{"formula": "Pb4Cd2Se5Te", "sg": "P-3m1, #164", "xc": "DFT-r2SCAN", "volume [Å3/atom]": 28}
{"formula": "AsNO", "sg": "Cc, #9", "xc": "DFT (LDA)", "volume [Å3/atom]": 14}
{"formula": "Nb2VC2", "sg": "C2/m", "xc": "DFT-r2SCAN", "volume [Å3/atom]": 12}
{"formula": "Zr3N2", "sg": "Immm, #71", "xc": "DFT-PBEsol", "volume [Å3/atom]": 14}
{"formula": "TaNbI6Br2", "sg": "C2, #5", "xc": "r2SCAN+D3(BJ)", "volume [Å3/atom]": 35}
{"formula": "MoCoGa", "sg": "I4mm, #107", "xc": "DFT-PBEsol", "volume [Å3/atom]": 13}
{"formula": "Nb2W3Mo6", "sg": "C2/m", "xc": "PET-OMAD-S (machine-learned potential)", "volume [Å3/atom]": 16}
{"formula": "Cd4HgS2Se3", "sg": "Cm, #8", "xc": "DFT-PBEsol", "volume [Å3/atom]": 27}
{"formula": "Mn2Ni4Au2N", "sg": "I4/mmm, #139", "xc": "DFT-PBEsol", "remark": "not the ground state", "volume [Å3/atom]": 12}
{"formula": "WMoGe2Si2", "sg": "P4/mmm, #123", "xc": "DFT-r2SCAN", "volume [Å3/atom]": 14}
{"formula": "Cd2Si2SbAs3", "sg": "C2", "xc": "SevenNet-l3i5 (machine-learned potential)", "volume [Å3/atom]": 26}
{"formula": "K2PdCd2Cl8", "sg": "C2/m, #12", "xc": "DFT-HSE06", "volume [Å3/atom]": 27}
{"formula": "Fe6Co", "sg": "I4/mmm", "xc": "MACE-MPA-0 (machine-learned potential)", "volume [Å3/atom]": 12}
{"formula": "K4Na2PBi", "sg": "Amm2, #38", "xc": "MACE-MPA-0 (machine-learned potential)", "volume [Å3/atom]": 36}
{"formula": "BaPt2Cu2Au", "sg": "Cccm, #66", "xc": "DFT (LDA)", "volume [Å3/atom]": 18}
{"formula": "CdHg3SSe3", "sg": "Amm2, #38", "xc": "DFT-PBEsol", "volume [Å3/atom]": 28}
{"formula": "GeBi2Se4", "sg": "R-3m, #166", "xc": "r2SCAN+rVV10", "volume [Å3/atom]": 27}
{"formula": "CeY3S6", "sg": "P21/m, #11", "xc": "MACE-MPA-0 (machine-learned potential)", "volume [Å3/atom]": 24}
{"formula": "Na3Sr3Sb2Bi", "sg": "P-62m, #189", "xc": "DFT-PBEsol", "volume [Å3/atom]": 31}
{"formula": "NaSrBO3", "sg": "C2/m, #12", "xc": "DFT-PBEsol", "volume [Å3/atom]": 12}
{"formula": "SrCaCuSb", "sg": "I-4m2, #119", "xc": "SevenNet-l3i5+D3(BJ) (machine-learned potential)", "volume [Å3/atom]": 27}
{"formula": "Ti3Sn", "sg": "Pm-3m", "xc": "DFT-PBEsol", "volume [Å3/atom]": 17}
{"formula": "Ta12Sn3Au", "sg": "Fm-3, #202", "xc": "PET-MAD-S 1.6 (machine-learned potential)", "volume [Å3/atom]": 18}
{"formula": "Sc2AsPO6", "sg": "R3m, #160", "xc": "DFT-PBEsol", "volume [Å3/atom]": 14}